B₃P₂Sb (P3m1) (+1% biaxial strain in the (0001) plane, other dimensions held) was studied in PBE0, where its calculated Eg^dir equals 2.917 eV.